PBEsol ΔSCF on r2SCAN+rVV10 geometries gives a surface O atom (bonded to H and In, and to Al of the adsorbate; donating an H bond to O; 2.0 Å below the adsorbate-free surface's top heavy atom) beside the adsorbed product of the step O-H* + O-AlMe2* → (O)2AlMe* + CH4 (earlier: AlMe3 monomer binds at O-H and loses Me as CH4) on OH-terminated amorphous InGaZnO4 (6.9 OH nm⁻²) (at a coverage of 0.86/nm²) (remark: its lab check passed, but had no case like this; one small patch, and a learned potential made the glass; the surface is metastable, as it has a lower form; the product may have lower forms) a BE(O 1s) relative to E_vac of the surface prior to adsorption (single-line experimental calibration) of 536.15 eV and a ΔBE(O 1s) vs. the substrate peak of 1.51 eV.